DFT results

Crystal & Case & Method & Remark & ΔE for filling V_O with ½N$_{2}$ (q = 0 → -1, E$_{F}$ = E$_{CBM}$, negative if favorable) [eV] & ΔE for filling V_O with ½N$_{2}$ (q = +2 → -1, E$_{F}$ = E$_{CBM}$, negative if favorable) [eV] \\
\hline
substitutional nitrogen impurity (N_O) in low-density (5.53 g cm⁻³) amorphous InGaZnO$_{4}$ & at an O site originally bonded to Ga at 1.81 Å, Ga at 1.90 Å, In at 2.14 Å & HSE06 (relaxed in HSE06) & a learned potential made the glass; not checked against measurements, and a related check on crystals missed; one site in one model & 0.71 & 0.94 \\